Computed values

compound  symmetry  case  method  result
F$_6$Li$_2$V  P4$_2$/mnm  Pb-on-Li substitution, site fraction 1/8  r2SCAN  unit-cell parameter a 4.741 Å; lattice parameter c 9.332 Å; average of the 6 shortest interatomic distances from the doping site 2.423 Å; relative change in volume per atom 11.81 %
fergusonite yttrium orthoniobate  -  In-on-Nb substitution, site fraction 1/4  optPBE-vdW  total magnetic moment per cell 2 Bohr magnetons; maximum local spin moment 0.414 Bohr magnetons
Sc2ZrAl6  P6/mmm  -  r2SCAN  calculated energy band gap 0.0 eV
LaRh$_9$Sc$_2$  C2/m  -  TM  electronic DOS in a window of about ±0.4 eV centered on the Fermi energy 1.006 states/eV per atom